With transition-state theory on HSE06-D3(BJ)//r2SCAN+rVV10, we obtain for the reaction FC6H4NH2 → C6H5FN* + H* (by N-H scission) on amorphous Al2O3 surface with an OH density of 7.2 nm⁻² (A = 1.11 nm², P = 10 Pa) (remark: r2SCAN+rVV10 missed its lab check on sticking probabilities; one patch of a glass that a learned potential made; the slab has a lower form; with estimated vibrations) a log10 of the rate constant from the adsorbed state in s⁻¹ at 250 °C of 1.4.
With transition-state theory on rev-vdW-DF2//r2SCAN+rVV10, we obtain for the reaction Ru(cymene)(chd) → Ru(cymene)* + chd* (Ru(cymene)(chd) = (1,3-cyclohexadiene)(p-cymene)ruthenium) at a full inhibitor layer of aniline (bound by aniline → C6H6N* + ½ H2; 1.9 per nm²) on bare Ru(0001) surface (A = 1.57 nm², P = 10 Pa) (remark: not checked against measurements; a spectator ligand has slipped on or left its metal; from a constrained structure, not a true saddle; its electronic state is in doubt; with estimated vibrations) a log10 of the rate constant from the adsorbed state in s⁻¹ at 250 °C of -7.7.